{"compound": "NaLiRhF5", "space_group": "C2/c, no. 15", "method": "r²SCAN", "quadrupole coupling size (Li) [MHz]": 0.059, "highest NQR line (Li) [MHz]": 0.032, "field gradient Vzz (Rh) [×10²¹ V/m²]": 5.91, "field gradient's asymmetry (Rh)": 0.45}